{"compound": "zinc-blende ZnS(110), with one H2S for each top Zn, a third of them split into SH and H", "system": "gain peak (mostly the S-H stretch of weakly hydrogen-bonded SH2 bonded to Zn; the higher in wavenumber of 2 such) in the infrared difference spectrum (after less before, reacting groups only, field normal to the surface, 20 cm-1 line width) of the step S-H* + MoO2Cl2 → S-MoO2Cl* + HCl, 1.2 nm² cell", "method": "r2SCAN+rVV10", "remark": "not checked against measurements; the product may have lower forms", "infrared intensity gained (per cell, as that of one line of the same height) [km/mol]": 3.8}
{"compound": "SrF2", "space_group": "Fm-3m", "system": "fluorite-type structure, in tension along [100], other stresses relaxed", "method": "RPBE", "true tensile stress (at 15% tensile strain) [GPa]": 12.8}
{"compound": "bare TiN(100)", "system": "surface Ti atom (bonded to 5 N, and to F of the adsorbate; 0.1 Å below the adsorbate-free surface's top heavy atom; one of 2 alike) beside intact adsorbed SiF2, coverage 0.86 per nm²", "method": "r2SCAN on r2SCAN+rVV10 geometries", "Bader charge of Ti (ground state) [e]": 1.87, "Bader charge of Ti (with the core hole, counting its charge) [e]": 1.50}
{"compound": "aqueous cleavage of the Si-O bond of Si(OSiH3)2(SiH3)-OSiH3 (a cluster model of silicon's native oxide) by H3PO4", "system": "associative attack at 1 molar etchant, with 3 more water molecules included explicitly", "method": "ωB97M-V/SMD//B3LYP-D4", "remark": "this method missed its lab check", "Gibbs energy of the reactant complex relative to the separated reactants (25 °C) [kJ/mol]": 34.9, "Gibbs energy of the first transition state relative to the separated reactants (Si-O forms, 25 °C) [kJ/mol]": 76.5, "Gibbs energy of the intermediate relative to the separated reactants (adduct, 25 °C) [kJ/mol]": 75.8, "Gibbs energy of the product complex relative to the separated reactants (25 °C) [kJ/mol]": 37.5}